rhombohedral IrLaBa3O6 (R-3c, No. 167), at T = 600 K | r2SCAN | phonon frequency at which cumulative κ_lat reaches 50% of the total 56 cm-1 | phonon frequency at which cumulative κ_lat reaches 90% of the total 142 cm-1